At the r2SCAN meta-GGA level, Mg3Sc2Fe [P4/mmm, no. 123] (remark: without LO-TO splitting) shows a highest zone-center phonon of 294 cm-1.